Within transition-state theory on rev-vdW-DF2//r²SCAN+rVV10, the reaction [C2H3O2]* + Ru(acac)2(CO)2 → [C2H3O2]Ru(acac)2(CO)* + CO (Ru(acac)2(CO)2 = bis(acetylacetonato)dicarbonylruthenium) at a full inhibitor layer of acetic acid (bound by AcOH → C2H3O2* + ½ H2; 7.6 per nm²), less one molecule per cell, on clean ruthenium (0001) surface (1.57 nm² cell, gas at 10 Pa) (remark: not checked against measurements; an unconfirmed saddle; the separated products may be too high; the top may be a constrained point on the way into the layer; with estimated vibrations) is found to have a base-10 logarithm of the per-site net rate in s⁻¹ at 150 °C, assuming no competing reactions of -29.8, a base-10 logarithm of the per-site net rate in s⁻¹ at 250 °C, assuming no competing reactions of -24.8 and a base-10 logarithm of the per-site net rate in s⁻¹ at 350 °C, assuming no competing reactions of -21.4.